Within mBEEF, Zr substituting for Ti in L12 TiRh3 (x_Zr = 25%) is found to have an electronic DOS in a window of about ±0.4 eV centered on the Fermi energy of 0.805 states/eV per atom.
Cs2CdGeS2O2 in C2 was studied in r2SCAN, where its formation energy from the elements equals -1.34 eV atom⁻¹.
ZrPd6Bi in P4/mmm, No. 123 was studied in HSE06, where its electronic DOS in a window of about ±0.4 eV centered on the Fermi energy equals 0.322 states/eV per atom.
A neutral O vacancy in ZnN2O6 in Pa-3 (36-atom cell, from the pure elements) was studied in LDA (remark: doubtful: it includes the strain energy of another functional's geometry), where its defect formation energy equals 1.90 eV.
Pt substituting for Nb in Ba3SrNb2O9 in P-3m1, No. 164 (1 out of 4) was studied in r2SCAN, where its substitution energy E_sub equals 9.16 eV.
Within PBEsol, a neutral missing Y atom (next to 2 Cu and 5 Pd) in Y4Pd3Cu in Pmm2, No. 25 (32-atom supercell, referenced to the pure elements) (remark: doubtful) is found to have a defect formation energy of 3.24 eV.
Within HSE06+D3(BJ), a sheet of PtSn2Nb2S10 in Cm, No. 8 (1-layer slab) is found to have an EA of 5.61 eV.
Within SevenNet-0 (machine-learned potential), TaMo2 in P4/mmm, No. 123 is found to have a K0 of 226 GPa.
Within HSE06, the (100) facet of FrCuO in Cmcm, No. 63 (slab thickness = 12.2 Å) is found to have an EA of 1.29 eV.
The (100) facet of Pd4Au3Sn in I4/mmm, No. 139 (slab thickness = 6.3 Å) was studied in HSE12s, where its electronic DOS in a window of about ±0.2 eV centered on the Fermi energy equals 0.267 states/eV per atom.
Within PBEsol, Nb substituting for Ta (site 2 of 2) in TaZn3 in P6_3/mmc, No. 194 (1 out of 12) is found to have an electronic DOS in a window of about ±0.4 eV centered on the Fermi energy of 0.347 states/eV per atom.
Within HSE06, a neutral Al antisite on the Si site in LaAl2Si2 in P-3m1, No. 164 (45 atoms/cell) is found to have an electronic DOS in a window of about ±0.4 eV centered on the Fermi energy of 0.280 states/eV per atom.
Within CHGNet 0.3.0 (machine-learned potential), the (010) facet of ordered Ga0.5Al0.5N in Pna2_1, No. 33 (slab thickness = 15.7 Å) is found to have a surface energy γ of 1.36 J m⁻².
CdSnS2 in P6_3mc, No. 186 was studied in HISS, where its calculated minimum direct band gap equals 2.327 eV.
Within r2SCAN, the (11-20) surface of FeCo3Ni2 in P3m1 (7.4 Å film) is found to have an electronic DOS in a window of about ±0.2 eV centered on the Fermi energy of 0.800 states/eV per atom, a spin polarisation of the electronic states near the Fermi level of -63.50 % and a highest spin magnetic moment among all atomic sites of 3.248 μB.
HfAu5Zn4 in P4/mmm, No. 123 was studied in BEEF-vdW, where its electronic DOS in a window of about ±0.4 eV centered on the Fermi energy equals 0.393 states/eV per atom.
Within r²SCAN+D3(BJ), the (110) facet of Mg8Bi in I4/mmm, No. 139 (slab thickness = 13.7 Å) is found to have an electron work function of 3.79 eV.
Within HISS, the (100) facet of BaPdSi3 in I4mm, No. 107 (slab thickness = 4.4 Å) is found to have a calculated Eg of 0.00 eV.
Within HISS+SOC, ZnBi2F12 in P-1, No. 2 is found to have a calculated minimum direct band gap of 5.219 eV.
A sheet of ordered WS1.5Se0.5 in Cm, No. 8 (layer count 2) was studied in HSE06@PBE, where its calculated minimum direct band gap equals 1.836 eV.
Within r2SCAN, ZnCo3Te4O12 in P-1, No. 2 (remark: not the ground state) is found to have a K0 of 97 GPa.
The (110) facet of Pt4Ni5 in C2/m, No. 12 (slab thickness = 13.3 Å) was studied in PBEsol, where its calculated Eg equals 0.00 eV.
Within PBEsol, W3Pt in Pm-3n, No. 223 is found to have a formation energy from the elements of -0.01 eV atom⁻¹.
The (11-20) facet of InGa4N2As3 in R3m, No. 160 (slab thickness = 5.6 Å) was studied in HSEsol (remark: doubtful: the cell's symmetry or starting geometry may have kept it from a lower structure), where its EA equals 4.27 eV.